First-principles data

Formula; Case; Functional; Remark; Result
pristine TiN (100) facet; "C atom (bonded to 2 H, C and Ru; one of 2 alike) of intact adsorbed tricarbonyl(2,3-dimethylbutadiene)ruthenium, θ = 0.86 nm⁻²"; r²SCAN+rVV10; -; "C–H bond length 1.08 angstrom; bond length d(C-C) 1.43 angstrom; C–Ru bond length 2.24 angstrom; height above the topmost non-hydrogen atom of the adsorbate-free surface 4.9 angstrom"
pristine molybdenum (110) substrate; C atom (bonded to H and 2 C, and to 2 Mo of the surface) of intact adsorbed CoCp2, θ = 0.89 nm⁻²; r²SCAN+rVV10; partly dissociated, with a bond stretched by over 18%; "C–H bond length 1.09 angstrom; shortest C–C bond length 1.49 angstrom; d_max(C–C) 1.52 angstrom; shortest C(adsorbate)–Mo(surface) bond length 2.22 angstrom; largest C(adsorbate)–Mo(surface) bond distance 2.58 angstrom; height above the topmost non-hydrogen atom of the adsorbate-free surface 2.0 angstrom"
pristine iridium (111) substrate; "C atom (bonded to H and 2 C, and to 2 Ir of the surface; C-C 1.45 to 1.48 Å, C-surface Ir 2.14 to 2.34 Å) of intact adsorbed CoCp2, θ = 0.98 nm⁻²"; r²SCAN+rVV10; partly dissociated, with a bond stretched by over 18%; "C–H bond length 1.18 angstrom; height above the topmost non-hydrogen atom of the adsorbate-free surface 1.8 angstrom"
(101) surface of α-cristobalite SiO₂ with a single-silanol density of 4.9 nm⁻²; "C atom (in C3H8ClOSi; bonded to 2 H and 2 C) of the adsorbed product of the step O-Si(nPr)Cl2* + H2O → O-Si(nPr)Cl(OH)* + HCl (earlier: Si(nPr)Cl3 binds at O-H and loses Cl as HCl), θ = 0.61 nm⁻²"; r²SCAN+rVV10; the product may have lower forms; "C–H bond length 1.09 angstrom; shortest C–C bond length 1.52 angstrom; d_max(C–C) 1.54 angstrom; height above the topmost non-hydrogen atom of the adsorbate-free surface 1.7 angstrom"
adsorbate-free β-Si₃N₄(0001); "C atom (bonded to 3 H and In; one of 2 alike) of intact adsorbed InMe3, θ = 0.67 nm⁻²"; r²SCAN+rVV10; "the surface is metastable, as it has a lower form; partly dissociated, with a bond stretched by over 18%; at best metastable, as a reacted form is lower"; "C–H bond length 1.09 angstrom; C–In bond length 2.13 angstrom; height above the topmost non-hydrogen atom of the adsorbate-free surface 2.3 angstrom"
hydroxylated m-HfO₂(1̄11) with terminal and bridging OH coverages of 2.3 and 2.3 nm⁻²; C atom (bonded to 3 H and C) of intact adsorbed Si(nPr)Cl3, θ = 0.76 nm⁻²; r²SCAN+rVV10; at best metastable, as a reacted form is lower; "C–H bond length 1.09 angstrom; bond length d(C-C) 1.52 angstrom; height above the topmost non-hydrogen atom of the adsorbate-free surface 4.4 angstrom"
H-covered Ru(0001) (θ = 1 ML, fcc sites); "C atom (in C6H19N2Si, which has no bond to the surface; bonded to 3 H and Si; C-Si 1.87 Å) of reacted SiMe2(NMe2)2 (turned into C6H19N2Si (with H from the slab, with no bond to the surface)), θ = 0.99 nm⁻²"; r²SCAN+rVV10; other products may be lower; "C–H bond length 1.09 angstrom; height above the topmost non-hydrogen atom of the adsorbate-free surface 6.2 angstrom"
amorphous Al₂O₃ with 7.2 F atoms/nm²; C atom (bonded to H and 2 O) of intact adsorbed HCOOH, θ = 0.90 nm⁻²; r²SCAN+rVV10; "one small patch, and a learned potential made the glass; the surface is metastable, as it has a lower form"; "C–H bond length 1.09 angstrom; length of the shortest carbon–oxygen bond 1.23 angstrom; d_max(C–O) 1.28 angstrom; height above the topmost non-hydrogen atom of the adsorbate-free surface 1.0 angstrom"
pristine tungsten (110) substrate; "C atom (in C2H5O; bonded to 3 H and C) of reacted Si(OEt)4 (split into C6H15O3Si (on W) and C2H5O (on W)), θ = 0.88 nm⁻²"; r²SCAN+rVV10; other products may be lower; "C–H bond length 1.09 angstrom; bond length d(C-C) 1.51 angstrom; height above the topmost non-hydrogen atom of the adsorbate-free surface 3.8 angstrom"
gaseous trimethyl(methylcyclopentadienyl)platinum (Pt(MeCp)Me3); "C atom (bonded to H, 2 C and Pt; C-C 1.41 to 1.43 Å, C-Pt 2.33 Å; one of 2 alike), molecule in isolation"; r²SCAN+rVV10; -; C–H bond length 1.08 angstrom
gaseous ethoxytrimethylsilane (SiMe3(OEt)); "C atom (bonded to 3 H and Si; one of 3 alike), molecule in isolation"; r²SCAN+rVV10; -; "C–H bond length 1.09 angstrom; C–Si bond length 1.87 angstrom"
gaseous pentaethoxoniobium (Nb(OEt)5); "C atom (bonded to 3 H and C; one of 5 alike), isolated molecule"; r²SCAN+rVV10; -; "C–H bond length 1.09 angstrom; bond length d(C-C) 1.52 angstrom"
bare Ge(100), with buckled dimers (p(2×2)); "C atom (bonded to H and 2 C; one of 3 alike) of intact adsorbed pyridine, coverage 0.78 per nm²"; r²SCAN+rVV10; -; "C–H bond length 1.08 angstrom; shortest C–C bond length 1.38 angstrom; d_max(C–C) 1.39 angstrom; height above the topmost non-hydrogen atom of the adsorbate-free surface 3.3 angstrom"
bare Si(100), with buckled dimers (p(2×2)); "C atom (bonded to 3 H and C; one of 4 alike) of intact adsorbed Si(OEt)4, coverage 0.85 per nm²"; r²SCAN+rVV10; at best metastable, as a reacted form is lower; "C–H bond length 1.09 angstrom; bond length d(C-C) 1.51 angstrom; height above the topmost non-hydrogen atom of the adsorbate-free surface 2.3 angstrom"
gaseous triethoxyphosphine (P(OEt)3); "C atom (bonded to 3 H and C; one of 3 alike), molecule in isolation"; r²SCAN+rVV10; -; "C–H bond length 1.09 angstrom; bond length d(C-C) 1.51 angstrom"
hydroxylated wurtzite ZnO(0001), with 5.6 bridging OH per nm²; "C atom (bonded to H and 2 C; one of 5 alike) of intact adsorbed aniline, coverage 0.92 per nm²"; r²SCAN+rVV10; "the slab has an unscreened polarization field; a bond of the surface opens"; "C–H bond length 1.09 angstrom; shortest C–C bond length 1.39 angstrom; d_max(C–C) 1.40 angstrom; height above the topmost non-hydrogen atom of the adsorbate-free surface 1.1 angstrom"
AlN; (Hᵢ–C_N) defect complex, q = 0, point group Cs; RPBE at r²SCAN's lattice; -; C–H bond length at the defect 1.102 angstrom
bare non-crystalline InGaZnO₄; "C atom (bonded to 3 H and C; C-C 1.53 Å; one of 3 alike) of intact adsorbed SiH3(NiPr2), θ = 0.86 nm⁻²"; r²SCAN+rVV10; "one small patch, and a learned potential made the glass; partly dissociated, with a bond stretched by over 18%; at best metastable, as a reacted form is lower; a bond of the surface opens"; "C–H bond length 1.09 angstrom; height above the topmost non-hydrogen atom of the adsorbate-free surface 3.2 angstrom"
bare NiAl(110); "C atom (in C4H10Ga; bonded to 3 H and C; one of 2 alike) of reacted GaEt3 (split into C4H10Ga (on Al and Ni) and C2H5 (on Al and Ni)), coverage 1.08 per nm²"; r²SCAN+rVV10; other products may be lower; "C–H bond length 1.09 angstrom; bond length d(C-C) 1.53 angstrom; height above the topmost non-hydrogen atom of the adsorbate-free surface 3.7 angstrom"
uncovered (111) face of CoSi₂ with a terminal silicon–cobalt–silicon trilayer; "C atom (in CHO; bonded to H and O, and to Co of the surface) of reacted HCOOH (split into OH (on Si) and CHO (on Co and Si)), θ = 0.91 nm⁻²"; r²SCAN+rVV10; other products may be lower; "C–H bond length 1.09 angstrom; C–O bond length 1.31 angstrom; adsorbate–surface C–Co bond length 1.84 angstrom; height above the topmost non-hydrogen atom of the adsorbate-free surface 1.3 angstrom"
bare Cu(111); "C atom (bonded to H and 2 C; one of 4 alike) of intact adsorbed benzotriazole, coverage 1.14 per nm²"; r²SCAN+rVV10; -; "C–H bond length 1.08 angstrom; shortest C–C bond length 1.38 angstrom; d_max(C–C) 1.40 angstrom; height above the topmost non-hydrogen atom of the adsorbate-free surface 3.2 angstrom"
bare anatase TiO2(101); C atom (bonded to 3 H and O) of intact adsorbed MeOH, coverage 0.86 per nm²; r²SCAN+rVV10; -; "C–H bond length 1.09 angstrom; C–O bond length 1.44 angstrom; height above the topmost non-hydrogen atom of the adsorbate-free surface 2.2 angstrom"